Calculated properties

α-cristobalite SiO₂(101) with a surface OCH₃ density of 4.9 nm⁻², C atom (in C2H5S; bonded to 3 H and C) of reacted EtSH (split into C3H8S (with CH3 from the slab, with no bond to the surface) and H (on O)), adsorbed at a surface density of 0.61 × 10¹⁴ per cm²; PBEsol ΔSCF on r²SCAN+rVV10 geometries (remark: its lab check passed, but had no case like this; other products may be lower); C 1s core-level binding energy (CLBE, from the surface's pre-adsorption vacuum level, aligned to one measured peak) 289.87 eV
interstitial B at the coincidence interface of tetragonal MoSi2(110) with β-Si3N4(0001), 0.53 nm² of interface per solute atom, surface cell ratio 3:1, relative rotation 29.9°, residual Si₃N₄ strain 3.1% / 2.8%; RPBE (remark: the same calculation in r2SCAN missed its lab check; an idealized interface, with no sites tried inside the Si3N4; the fracture surfaces are metastable; holds only for this coverage, as the guest rebuilds the face; includes a transfer of charge that parted faces wouldn't have); free-surface minus interface segregation energy per solute atom (Rice-Wang, negative = embrittling), with the solute on the Si₃N₄ fracture surface -0.27 eV
2H-molybdenum diselenide, Sc_Mo; HSE (remark: a charge may not be stable; not checked against measurements); lower end of the stable charge-state range -3 e
oxygen interstitial defect in amorphous In-Ga-Zn oxide of metal composition In:Ga:Zn = 2:1:2, site whose relaxed q = 0 state is a peroxy group, bonds in Å: first O to Zn 1.95 and In 2.14, second O to In 2.17 and 2.34; HSE (remark: a learned potential made the glass; not checked against measurements, and a related check on crystals missed; a single hole may be bound too weakly; one site in one model); effective electron correlation energy (U) -0.78 eV